Computed values

[r2SCAN on HSE06 geometries] monoclinic HfO2 (P21/c), La on Hf's site next to Zr on Hf's site, charge +2, spin 3/2, about C1 symmetry, nucleus: Zr with 7 O at 2.05 to 2.19 Å, part of the defect, 7.86 Å from the atom with the most spin (remark: the isotropic part lacks core polarization; in a test radical the isotropic part was over 25% off the all-electron value): ⁹¹Zr dipolar hyperfine term T (A∥ = a_iso + 2T) = -0.18 MHz